DFT-r2SCAN run on thortveitite-type cadmium pyrovanadate finished: mean on site force constant (Cd) = 128 N/m, mean on site force constant (V) = 755 N/m, mean on site force constant (O) = 234 N/m